Computed values

a freestanding (111)-oriented Hf0.5Zr0.5O2 thin film 5 cation layers thick, cut from the ferroelectric orthorhombic Pca2_1 phase (P along c, Hf and Zr ordered on alternate planes, F⁻ adsorption on the positive side and F-for-O substitution on the negative side, 1 of each per 45 Å²) was studied in r2SCAN+rVV10 (remark: not checked against measurements; the k-mesh can miss a band edge), where its electron affinity (from the bulk band edge, polarization's positive face) equals 3.13 eV and its electron affinity (from the bulk band edge, polarization's negative face) equals 2.63 eV. Within r2SCAN+rVV10, the reaction [C6H6N]* + HfCl4 → Cl* + [C6H6N]HfCl3 at a full inhibitor layer of aniline (bound by aniline → C6H6N* + ½ H2; 4.5 per nm²) on bare TiN(100) slab (slab cell with a surface area of 1.78 nm²) (remark: not checked against measurements; other bonds change too) is found to have a reaction energy (from the separated reactants to the separated products) of 1.26 eV. Within r2SCAN+rVV10, the reaction SiH3* → SiH2* + H* (decomposition of an adsorbed fragment; the group's H moves to a surface Si atom that is three or more bonds from its site, and its Si atom bonds to a surface Ge atom that is two bonds from its site) at the two atoms of one dimer (Si-SiH3 and Si-H) on otherwise clean pseudomorphic Si0.5Ge0.5(001)-2×1 on Si (−2.0% in-plane strain) (lateral cell area of 2.36 nm²) (remark: this method missed its lab check on barriers; a spin crossing wasn't calculated; a state with two lone dangling bonds may have a lower, spin-polarized form; a structure isn't fully relaxed; one random arrangement of the alloy; the reference surface relaxed to a lower form) is found to have an activation barrier of 1.00 eV and a reverse barrier of 1.27 eV. Within DFT (PBEsol), Cu2 Si2 Y1 (I4/mmm) (remark: not checked against measurements) is found to have a product ρλ of resistivity and mean free path (constant mean free path, along a) of 16.6 ×10⁻¹⁶ Ω m², a product ρλ of resistivity and mean free path (constant mean free path, along c) of 13.5 ×10⁻¹⁶ Ω m² and a product ρλ of resistivity and mean free path (constant mean free path, averaged over directions) of 15.4 ×10⁻¹⁶ Ω m². the elementary step BF2* + * → BF* + F* on Ru(0001) was studied in harmonic transition-state theory on optB88-vdW//rev-vdW-DF2 (remark: the same calculation in rev-vdW-DF2 missed its lab check on barriers), where its log10 of the forward rate constant in s⁻¹ (200 °C) equals 5.2, its log10 of the forward rate constant in s⁻¹ (300 °C) equals 6.6, its log10 of the forward rate constant in s⁻¹ (400 °C) equals 7.5 and its log10 of the backward rate constant in s⁻¹ (300 °C, per site at unit coverages) equals 8.1. Within r2SCAN+rVV10, barium and tantalum co-doped Hf0.5Zr0.5O2, monoclinic P21/c polymorph, 6.25% and 12.5% of cation sites respectively (fully relaxed, single Hf13Zr13Ta4Ba2O64 SQS) (remark: the monoclinic phase is strongly distorted) is found to have a monoclinic angle of 98.3 degrees and a volume per cation site of 35.88 Å³. Within r2SCAN ΔSCF on r2SCAN+rVV10 geometries, a C atom (bonded to 3 H and N; one of 6 alike) of intact adsorbed SiH(NMe2)3 on amorphous Al2O3 with a surface fluorine density of 7.2 nm⁻² (surface coverage 0.90 nm⁻²) (remark: its lab check passed, but had no case like this; one small patch, and a learned potential made the glass; the surface is metastable, as it has a lower form) is found to have a core-level C 1s binding energy (from the vacuum level of the adsorbate-free surface, calibrated to one measured line) of 292.07 eV. Within RPBE on r2SCAN+rVV10 geometries, one W atom on a perfect, vacancy-free 1H-MoTe2 ML sheet (freestanding) (remark: not checked against measurements; a trap on the path costs more to leave; assumes that the spin changes freely) is found to have a barrier to pass through the sheet from where it lands of 0.31 eV. the gas-phase dissociative ionization e⁻ + AlCl(NEtMe) → AlCl + NEtMe⁺ (rearranged) + 2 e⁻ was studied in CCSD(T)//ωB97X-D3(BJ) (remark: not checked against measurements), where its thermochemical threshold energy at 0 K equals 7.11 eV. Within detailed balance with unit sticking on rev-vdW-DF2, CH3C(CH3)O on (131)-oriented C54 TiSi2 with a mixed Si/Ti terminating layer (crystal axes chosen so that a < b < c) (remark: this method missed its lab check on binding energies) is found to have a log10 of the desorption rate constant in s⁻¹ (200 °C) of -2.3, a log10 of the desorption rate constant in s⁻¹ (300 °C) of 1.3 and a log10 of the desorption rate constant in s⁻¹ (400 °C) of 3.8. Within DFT-LDA, an anatase TiO2 supercell of 8 formula units with 1 La and 1 V substituting for Ti (lowest-energy ordering found, stress-free Cm structure, ideal anatase setting with a ≤ b, clamped single-domain response at 0 K) (remark: the same calculation in r2SCAN+rVV10 missed its lab check; functionals give different space groups; the cell is polar, so this may be a frozen ferroelectric's response) is found to have a permittivity between fields of ±1 MV/cm (along b) of 58.2, a polarization induced by 1 MV/cm (along b) of 5.07 μC/cm² and an energy density stored at 1 MV/cm (along b) of 2.36 J/cm³. Within harmonic transition-state theory on rev-vdW-DF2, the elementary step Al(CH3CH(CH2)CH3)2* + TaBr5* → Al(CH3CH(CH2)CH3)2Br* + TaBr4* over Al3Ta(110) with Al termination (remark: this method missed its lab check on barriers) is found to have a log10 of the backward rate constant in s⁻¹ (300 °C, per site at unit coverages) of 0.9.